DFT results

[r²SCAN+rVV10] short-circuited metal-ferroelectric-metal capacitor of P4mm BaTiO3(001) with SrO-terminated SrRuO3(001) as the metal, 17 cation-containing layers, TiO2 facing the electrodes, cubic SrRuO3 perovskite strained into registry with the film, atomically abrupt, monodomain (remark: not checked against measurements): fraction of the bulk out-of-plane polarization retained at the center of the film = 62 %
[r²SCAN+rVV10] orthorhombic (Pca2_1) Hf0.5Zr0.5O2(001) ferroelectric capacitor with Re(0001) electrodes at zero bias, single-domain ordered-alloy slab with 8 cation planes, hexagonal close-packed rhenium strained to match it, abrupt contacts, P = 0 for cubic fluorite (remark: not checked against measurements; the electrode is strained by up to 5.5%): fraction of the bulk out-of-plane polarization retained at the center of the film = 112 %
[r²SCAN+rVV10] a shorted capacitor of polar (Pca21) Hf0.5Zr0.5O2 (001) between Mo(110) electrodes, 6 cation planes thick, ordered alloy, bcc Mo strained to fit the film, abrupt single-domain model, polarization counted from cubic fluorite (remark: not checked against measurements; the film is so thin that its interfaces distort its middle): fraction of the bulk out-of-plane polarization retained at the center of the film = 96 %
[r²SCAN+rVV10] ferroelectric o-phase (Pca21) Hf0.5Zr0.5O2 (001) layer between two grounded N-terminated VN (111) contacts, abrupt monodomain MFM stack, ordered alloy of 8 cation layers, rs-VN strained to the ferroelectric's lattice, P with respect to cubic fluorite (remark: not checked against measurements; an electrode reconstructed): fraction of the bulk out-of-plane polarization retained at the center of the film = 128 %
[r²SCAN+rVV10] wurtzite Al0.67Sc0.33N(0001) film sandwiched between two Mo(110) electrodes under short-circuit boundary conditions, 6 cation layers, cation-ordered alloy with the minority species in zigzag chains, body-centered cubic Mo strained into lattice match with the film, sharp-interface monodomain model (remark: not checked against measurements; the film is so thin that its interfaces distort its middle): fraction of the bulk out-of-plane polarization retained at the center of the film = 103 %
[r²SCAN+rVV10] a shorted capacitor of tetragonal (P4mm) PbZr0.5Ti0.5O3 (001) between Ag(001) electrodes, 17 cation planes thick, ending in PbO, ordered alloy, fcc Ag strained to fit the film, single domain (remark: not checked against measurements; an interface reacted): fraction of the bulk out-of-plane polarization retained at the center of the film = 98 %
[r²SCAN+rVV10] a shorted capacitor of wurtzite Al0.67Sc0.33N (0001) between N-ended NbN(111) electrodes, 8 cation planes thick, ordered alloy with zigzag chains of the rarer cation, rock-salt NbN strained to fit the film, abrupt single-domain model (remark: not checked against measurements; the electrode is strained by up to 5.0%; an electrode reconstructed): fraction of the bulk out-of-plane polarization retained at the center of the film = 100 %
[r²SCAN+rVV10] metal-ferroelectric-metal stack of (001)-oriented P4mm PbTiO3 and Pt(001) electrodes at zero bias, 17 cation planes thick, ending in TiO2, fcc Pt strained to fit the film, abrupt single-domain model, with Sn in place of all the outermost cations at its top interface, polarized away from the top interface (remark: not checked against measurements): fraction of the bulk out-of-plane polarization retained at the center of the film = 99 %
[r²SCAN+rVV10] short-circuited Zr(0001)/wurtzite AlN(0001)/Zr(0001) capacitor, 8 cation planes thick, hcp Zr strained to fit the film, single domain (remark: not checked against measurements; an electrode reconstructed; an interface reacted): fraction of the bulk out-of-plane polarization retained at the center of the film = 101 %
[r²SCAN+rVV10] a shorted capacitor of wurtzite Al0.67Sc0.33N (0001) between Re(0001) electrodes, 8 cation planes thick, ordered alloy with zigzag chains of the rarer cation, hcp Re strained to fit the film, abrupt single-domain model (remark: not checked against measurements): fraction of the bulk out-of-plane polarization retained at the center of the film = 101 %
[r²SCAN+rVV10] short-circuited metal-insulator-metal stack of hexagonal wurtzite AlN(0001) with VO2-terminated SrVO3(001) on both sides, monodomain film of 8 cation layers, SrVO3 in the cubic perovskite structure strained to match it, abrupt interfaces (remark: not checked against measurements; an electrode reconstructed): fraction of the bulk out-of-plane polarization retained at the center of the film = 96 %
[r²SCAN+rVV10] short-circuited metal-ferroelectric-metal stack of orthorhombic Pca2_1 ZrO2(001) with LaO-terminated LaNiO3(001) on both sides, 8 cation planes thick, cubic perovskite LaNiO3 strained to fit the film, abrupt single-domain model, polarization counted from cubic fluorite (remark: not checked against measurements; the electrode is strained by up to 5.7%; an electrode reconstructed): fraction of the bulk out-of-plane polarization retained at the center of the film = 95 %
[r²SCAN+rVV10] short-circuited TaN(110)/Hf0.5Zr0.5O2(001)/TaN(110) capacitor with a ferroelectric Pca2_1 film, abrupt monodomain MFM stack, ordered alloy of 8 cation layers, rs-TaN strained to the ferroelectric's lattice, P with respect to cubic fluorite (remark: not checked against measurements): fraction of the bulk out-of-plane polarization retained at the center of the film = 86 %
[r²SCAN+rVV10] a shorted capacitor of polar (Pca21) Hf0.5Zr0.5O2 (001) between W(110) electrodes, 8 cation planes thick, ordered alloy, bcc W strained to fit the film, abrupt single-domain model, polarization counted from cubic fluorite, with W in place of all the outermost cations and 1 O added for each outermost cation at its top interface, polarized toward the top interface (remark: not checked against measurements): fraction of the bulk out-of-plane polarization retained at the center of the film = 99 %
[r²SCAN+rVV10] KNbO3(001) thin-film capacitor (polar tetragonal P4mm phase) with Co-terminated CoAl(001) electrodes at zero bias (short circuit), t_FE = 17 cation layers, KO-terminated, CoAl (CsCl type) strained to the FE lattice, sharp interfaces, single domain (remark: not checked against measurements; carriers spilled into the film in r2SCAN+rVV10, so barriers and fields reflect a pinned band edge, not the interface): fraction of the bulk out-of-plane polarization retained at the center of the film = 72 %
[r²SCAN+rVV10] wurtzite ZnO(0001) film sandwiched between two Pd(111) electrodes under short-circuit boundary conditions, idealized single-domain stack with sharp interfaces, film of 8 cation planes, its in-plane lattice imposed on cubic close-packed Pd (remark: not checked against measurements; a band edge is near the Fermi level in r2SCAN+rVV10, so carriers may spill into the film): fraction of the bulk out-of-plane polarization retained at the center of the film = 100 %